Computed values

Calculations on Rb₂SeCl₃I₃ (R3m, no. 160) with PBE+D3(BJ) yield an effective mass of electrons of 0.41 m_0.
Calculations on an isolated sheet of MoS₂ (uniaxially strained by +1.5% along a shortest lattice vector) with r2SCAN yield an effective mass of electrons of 0.41 m_0.
With LDA, we obtain for defect chalcopyrite ZnGa₂Se₄ ((001) biaxial strain, ε∥ = +3%, ε⊥ = 0) an effective mass of electrons of 0.12 m_0.
With PBE, we obtain for HfZrS4 (Pmmn) an effective mass of electrons of 0.53 m_0.
Calculations on Mg₂GeSiN₄ (Pc, no. 7) with PBE yield an effective mass of electrons of 0.30 m_0.
With r2SCAN, we obtain for YSc₂AlN₄ (R3̄m, no. 166) an effective mass of electrons of 0.29 m_0.
With r2SCAN, we obtain for h-BN (P6₃/mmc, no. 194) (ε_biax = -1.5% in the (0001) plane) an effective mass of electrons of 0.54 m_0.
With optB88-vdW, we obtain for Sn₂Pt₂S₇Se (Cm, no. 8) (-3% uniaxial deformation along [100]) an effective mass of electrons of 0.47 m_0.
Calculations on Na₄SSe (P4/mmm, no. 123) with PBEsol yield an effective mass of electrons of 0.25 m_0.
Calculations on Ge2SSe (Pmn21) (+3% biaxial strain in the (010) plane) with rev-vdW-DF2 yield an effective mass of electrons of 0.27 m_0.
Calculations on MgSnAl4O8 (F-43m) with PBE yield an effective mass of electrons of 2.72 m_0.
Calculations on MgZrO3 (I4/mcm) with PBEsol yield an effective mass of electrons of 0.33 m_0.
With PBEsol, we obtain for 10H-ZnS (-2% uniaxial deformation along [11̄00]) an effective mass of electrons of 0.17 m_0. Measurements on unstrained ZnS (hexagonal (C6v)) find an electron mass of 0.28 m_e (single crystal).
With LAK, we obtain for Na₂HfMoO₆ (R3, no. 146) (remark: doubtful) an effective mass of electrons of 0.68 m_0.
With r2SCAN, we obtain for HfZrO₄ (Pc, no. 7) (pressure: 12 GPa) (remark: doubtful) an effective mass of electrons of 1.88 m_0.
Calculations on Hf₂ZrGeO₈ (P2/m, no. 10) (ε_biax = -1.5% in the (001) plane) with PBEsol yield an effective mass of electrons of 0.54 m_0.